Simulation summary

diamond cubic Si (Fd-3m), Al on Si's site next to In on Si's site, net spin 0 μB at charge 0 and 1 μB at charge -1 | DFT-HSE06 (remark: such values missed their lab check) | emission FWHM at 0 K for electron capture in charge state 0: 0.18 eV | emission FWHM at 0 K for hole capture in charge state -1: 0.14 eV
beta-Ga2O3 (C2/m), Sr on Ga's site, on the Ga site with 6 O neighbours at a mean 2.00 Å, net spin 1 μB at charge 0 and 0 μB at charge -1 | HISS (remark: the same atoms are lower as another defect; such values missed their lab check) | emission FWHM at 0 K for electron capture in charge state 0: 0.59 eV
rutile O2Ti (P42/mnm), Ir_Ti, net spin 1 μB at charge 0 and 0 μB at charge -1 | HISS (remark: depends on the cell's size; the host also self-traps holes; such values missed their lab check) | emission FWHM at 0 K for hole capture in charge state -1: 0.54 eV
monoclinic HfO2 (P21/c), H_i–Ca_Hf pair, net spin 1 μB at charge -2 and 0 μB at charge -3, in a metastable form at charge -2 | HISS (remark: one charge is never the lowest (negative U); the pair isn't bound at some charges; the host also self-traps holes; such values missed their lab check) | emission FWHM at 0 K for hole capture in charge state -3: 0.57 eV
cubic SZn, Au_Zn, net spin 2 μB at charge +1 and 1 μB at charge 0 | DFT-HSE06 (remark: such values missed their lab check) | emission FWHM at 0 K for electron capture in charge state +1: 0.19 eV
α-quartz O2Si (P3221), P_Si–Mg_Si pair, net spin 1 μB at charge +2 and 0 μB at charge +1 | HISS (remark: it has rearranged away from the named sites; such values missed their lab check) | emission FWHM at 0 K for electron capture in charge state +2: 0.68 eV
zinc-blende ZnSe (F-43m), Ge on Zn's site, net spin 0 μB at charge +2 and 1 μB at charge +1 | DFT-HSE06 (remark: such values missed their lab check) | emission FWHM at 0 K for electron capture in charge state +2: 0.27 eV | emission FWHM at 0 K for hole capture in charge state +1: 0.24 eV
4H-SiC (P63mc), vacancy of C next to interstitial H, on the quasi-cubic site of C, net spin 1 μB at charge 0 and 0 μB at charge -1 | HISS (remark: such values missed their lab check) | emission FWHM at 0 K for hole capture in charge state -1: 0.39 eV
2H-AlN, O_i, net spin 1 μB at charge +1 and 0 μB at charge 0 | HISS (remark: the same atoms are lower as another defect; such values missed their lab check) | emission FWHM at 0 K for electron capture in charge state +1: 0.48 eV
wurtzite OZn, Vac_Zn–Cu_Zn pair, net spin 4 μB at charge +1 and 3 μB at charge 0 | DFT-r2SCAN (remark: the spin is unsure; one charge would lose its carrier to a band; such values missed their lab check) | emission FWHM at 0 K for electron capture in charge state +1: 0.29 eV
zinc-blende AsGa, Vac_As–N_As pair, net spin 0 μB at charge +3 and 1 μB at charge +2 | HISS (remark: one charge is never the lowest (negative U); such values missed their lab check) | emission FWHM at 0 K for electron capture in charge state +3: 0.12 eV
monoclinic ZrO2 (P21/c), C on O's site, on the O site with 4 Zr neighbours at a mean 2.21 Å, net spin 1 μB at charge +1 and 0 μB at charge 0, in a metastable form at charge +1 | DFT-r2SCAN (remark: one charge is never the lowest (negative U); the host also self-traps holes; such values missed their lab check) | emission FWHM at 0 K for hole capture in charge state 0: 0.52 eV
cubic BN, H_i, net spin 1 μB at charge 0 and 0 μB at charge -1, in a metastable form at charge 0 | HISS (remark: such values missed their lab check) | emission FWHM at 0 K for electron capture in charge state 0: 0.56 eV | emission FWHM at 0 K for hole capture in charge state -1: 0.86 eV
cubic diamond (C), vanadium at a substitutional site, net spin 1 μB at charge 0 and 2 μB at charge -1 | DFT-r2SCAN (remark: such values missed their lab check) | emission FWHM at 0 K for electron capture in charge state 0: 0.15 eV | emission FWHM at 0 K for hole capture in charge state -1: 0.14 eV
cubic BAs (F-43m), Ge on B's site, net spin 0 μB at charge +1 and 1 μB at charge 0 | DD-r2SCAN (remark: such values missed their lab check) | emission FWHM at 0 K for hole capture in charge state 0: 0.07 eV
corundum (Al2O3), As_Al, net spin 1 μB at charge +1 and 0 μB at charge 0 | DFT-HSE06 (remark: one charge is never the lowest (negative U); such values missed their lab check) | emission FWHM at 0 K for electron capture in charge state +1: 0.86 eV | emission FWHM at 0 K for hole capture in charge state 0: 0.74 eV
β-Si3N4 (P63/m), P on Si's site next to a vacancy of N, on the N site with 3 Si neighbours at a mean 1.74 Å, net spin 0 μB at charge 0 and 1 μB at charge -1 | DFT-HSE06 (remark: one charge is never the lowest (negative U); such values missed their lab check) | emission FWHM at 0 K for hole capture in charge state -1: 0.64 eV
wurtzite GaN (P63mc), Vac_N–Ge_Ga pair, net spin 1 μB at charge +1 and 0 μB at charge 0 | DFT-HSE06 (remark: such values missed their lab check) | emission FWHM at 0 K for hole capture in charge state 0: 0.38 eV
2H-MoS2, N_S, net spin 1 μB at charge 0 and 0 μB at charge -1 | HISS (remark: such values missed their lab check) | emission FWHM at 0 K for electron capture in charge state 0: 0.09 eV | emission FWHM at 0 K for hole capture in charge state -1: 0.07 eV
sinoite (N2OSi2), Sb_Si, net spin 1 μB at charge -2 and 0 μB at charge -3, in a metastable form at charge -3 | DD-r2SCAN (remark: one charge is never the lowest (negative U); the same atoms are lower as another defect; such values missed their lab check) | emission FWHM at 0 K for hole capture in charge state -3: 0.58 eV
ordered Hf0.5Zr0.5O2 (Pc), O_i, net spin 1 μB at charge -1 and 0 μB at charge -2 | HISS (remark: one charge is never the lowest (negative U); such values missed their lab check) | emission FWHM at 0 K for electron capture in charge state -1: 0.69 eV
hexagonal La2O3, Bi_La, net spin 1 μB at charge -1 and 0 μB at charge -2 | DD-r2SCAN (remark: one charge is never the lowest (negative U); the same atoms are lower as another defect; such values missed their lab check) | emission FWHM at 0 K for electron capture in charge state -1: 0.44 eV
zinc-blende GaP (F-43m), interstitial Ga, net spin 0 μB at charge +3 and 1 μB at charge +2 | DD-r2SCAN (remark: such values missed their lab check) | emission FWHM at 0 K for electron capture in charge state +3: 0.15 eV
zinc-blende Si0.5Ge0.5 (F-43m), H_i–C_Si pair, an ordered alloy, net spin 1 μB at charge 0 and 0 μB at charge -1, in a metastable form at charge -1 | DFT-HSE06 (remark: the same atoms are lower as another defect; such values missed their lab check) | emission FWHM at 0 K for hole capture in charge state -1: 0.15 eV
cuprite (Cu2O), Mg_Cu, net spin 0 μB at charge +1 and 1 μB at charge 0 | HISS (remark: it has rearranged away from the named sites; such values missed their lab check) | emission FWHM at 0 K for electron capture in charge state +1: 0.15 eV | emission FWHM at 0 K for hole capture in charge state 0: 0.19 eV
MgO (Fm-3m), Re on Mg's site, net spin 3 μB at charge +2 and 2 μB at charge +1 | DFT-HSE06 (remark: such values missed their lab check) | emission FWHM at 0 K for electron capture in charge state +2: 0.71 eV | emission FWHM at 0 K for hole capture in charge state +1: 0.73 eV